Computed values

compound, symmetry, theory, mh* (harmonic average over directions) [m0]
ordered Mg0.8Zn0.2S0.2Se0.8, "P1, No. 1", BLYP, 0.519